First-principles data

CuTi2 (space group Fmmm) | r²SCAN | lattice constant a: 4.128 Å | lattice constant b: 4.134 Å | lattice constant c: 10.69 Å | density: 5.800 g/cm³ | mean distance to the nearest neighbour: 2.690 Å | mean distance from Cu to its 12 nearest neighbours: 2.768 Å
MgGeAs2 (space group Pna21) | HSE | lattice constant a: 7.028 Å | lattice constant b: 8.384 Å | lattice constant c: 6.735 Å | density: 4.131 g/cm³ | mean distance to the nearest neighbour: 2.470 Å
MgCa2N6C6O6 (space group R-3) | r²SCAN | lattice constant a: 6.663 Å | lattice constant c: 16.45 Å | density: 2.810 g/cm³ | mean distance to the nearest neighbour: 1.463 Å | mean distance from Ca to its 9 nearest neighbours: 2.639 Å
GaAgSc (space group P-6m2), uniaxial strain ε = -0.75% along [1-100] | r²SCAN | lattice constant a: 4.442 Å | lattice constant c: 3.203 Å | density: 6.719 g/cm³ | mean distance to the nearest neighbour: 2.715 Å | shortest distance from Ga to its first shell of neighbours: 2.565 Å | longest distance from Ga to its first shell of neighbours: 2.574 Å
Ga2ZnTe4 (space group P-42m) | HSE | lattice constant a: 5.945 Å | lattice constant c: 6.081 Å | density: 5.527 g/cm³ | mean distance to the nearest neighbour: 2.651 Å; vs experimental value: Ga2ZnTe4 (phase not stated): density = 5.67 g/cm³ (defect chalcopyrite structure uncertain)
Pd3Sr2 (space group Immm) | GGA-PBEsol | lattice constant a: 4.577 Å | lattice constant b: 5.530 Å | lattice constant c: 8.943 Å | density: 7.256 g/cm³ | mean distance to the nearest neighbour: 2.833 Å
Al2Ca3As4 (space group C2/c), (010) biaxial strain, ε = +2.4% | HSE | lattice constant a: 13.32 Å | lattice constant b: 10.02 Å | lattice constant c: 6.796 Å | density: 3.474 g/cm³ | mean distance to the nearest neighbour: 2.628 Å | shortest distance from Ca to its first shell of neighbours: 2.911 Å; vs experimental value: unstrained Al2Ca3As4 (C2/c): density = 3.71 g/cm³ (X-ray density, X-ray diffraction)
ZnCd3Se4 (space group Amm2) | HSE | lattice constant a: 4.258 Å | lattice constant b: 8.535 Å | lattice constant c: 12.09 Å | density: 5.431 g/cm³ | mean distance to the nearest neighbour: 2.567 Å | shortest distance from Se to its first shell of neighbours: 2.497 Å